Calculated properties

formula	space group	case	method	result	observed
rubidium platinum carbide (Rb₂PtC₂)	P-3m1	-	r²SCAN, averaged at 300 K, over all directions	average hole effective mass 0.48 m_0	-
orthorhombic YMnO₃	-	-	r²SCAN+U	formation energy per atom -3.0 eV atom⁻¹	-
orthorhombic PrGaO₃	-	-	r²SCAN+rVV10	bulk elastic modulus 188 GPa	-
Co(SCN)₂	C2/m	-	r²SCAN+U	density 2.39 g/cc	density 1.955 g/cm³
calcium lead telluride (CaPbTe₂)	P4/mmm	(110) facet	r²SCAN+rVV10	surface energy per unit area 0.4 J/m2	-
Mg₂Ag₆Al intermetallic	P4₂/mnm	-	r2SCAN	calculated bandgap energy 0.0 eV	-
yttrium titanium tin oxide (Y₄Ti₃SnO₁₄)	R-3m	-	r²SCAN+U	atomic volume 12 Å³ per atom	-
HgCd2Te3	I-4m2	-	r²SCAN+rVV10	atomic volume 35 Å³ per atom	-
ordered ZnTe₀.₂₅Se₀.₇₅	P-43m	-	HSE06+D3	atomic volume 23 Å³ per atom	-
calcium copper vanadium oxide (CaCu₂V₂O₈)	P2₁/c	-	r²SCANh	maximum local magnetic moment 0.72 μ_B; magnetic polarization J 0.00 T; energetic preference for ferromagnetism over the lowest-lying alternative ordering -1 meV per magnetic atom	-
Mg4Te3Se	P-4m2	(100) surface, atoms: as cut	HSE06, as a correction to r²SCAN+rVV10	HSE06 ionization potential 5.45 eV; depth of the HSE06 conduction band minimum below the vacuum level 2.29 eV	-
MnCo₆Al₅ intermetallic	P-3m1	-	r2SCAN	spin polarization of the current (negative for minority spin) 0.00 %; minimum directional plasma frequency 0.67 eV; largest plasma energy ħω_p along any direction 3.32 eV; product of bulk resistivity and electron mean free path 22.5 10⁻¹⁶ Ω m²; ρλ figure of merit along the optimum axis 15.3 10⁻¹⁶ Ω m²; resistivity scaling figure of merit ρ_0 × λ (worst axis) 461.9 10⁻¹⁶ Ω m²	-
zirconium vanadium carbide (Zr₂V₂C₃)	C2/m	compare: mixture	PBEsol	volume V from the PBE functional revised for solids (PBEsol) 12.14 Å³ per atom; E_f (PBEsol) -0.768 eV atom⁻¹	-
Bi7MoSb24S48	Cm	-	r²SCAN+rVV10	atomic volume 25 Å³ per atom	-
PrPdIn5	P4/mmm	-	r2SCAN	atomic volume 24 Å³ per atom	-
ErPdGa intermetallic	Pnma	-	r2SCAN	density 10.00 g/cc; energy relative to the most stable decomposition products -40 meV/atom; D(E_F) 0.52 per eV per atom	-